DFT results

compound & symmetry & functional & remark & formation energy from the elements [eV atom⁻¹] \\
\hline
ZrGeSi & Fdd2 & PET-OMat-S (machine-learned potential) & - & -0.55 \\
Ga2NP & R3m & r2SCAN & - & -0.31 \\
Ge2BiSbTe5 & R3m & optB88-vdW & doubtful: it includes the strain energy of another functional's geometry & -0.12 \\
RuCuAl2 & Cmme & LDA & doubtful: it includes the strain energy of another functional's geometry & -0.47 \\